Crystal & Symmetry & Functional & Shear modulus [GPa] & Young's modulus [GPa] & Poisson ratio & Density [g/cm³] & Hydrostatic bulk modulus [GPa] & Universal anisotropy index \\
\hline
SmCoSi & #129 & r2SCAN & 48.0 & 120 & 0.25 & 7.15 & 78.2 & 1.6 \\
LaNi4Pt & #65 & r2SCAN & 68.5 & 180 & 0.31 & 10.6 & 157 & 0.15 \\
Ta2Se2S & #11 & r2SCAN & 53.1 & 132 & 0.24 & 9.38 & 81.5 & 0.44 \\
InSb2Te4 & R-3m & r²SCAN+rVV10 & 14.2 & 37.6 & 0.32 & 6.49 & 33.0 & 2.4 \\
Ni2FeTe3 & #11 & r²SCAN+rVV10 & 19.3 & 49.6 & 0.28 & 7.26 & 35.2 & 1.0 \\
Y4Cu2S & #12 & r2SCAN & 29.5 & 77.5 & 0.31 & 5.15 & 68.8 & 0.48 \\
CuScHfSe4 & #74 & r2SCAN & 30.8 & 80.8 & 0.31 & 6.19 & 72.4 & 0.32 \\
Sc3Hf2NbN6 & #12 & r2SCAN & 176 & 429 & 0.21 & 8.20 & 251 & 0.07 \\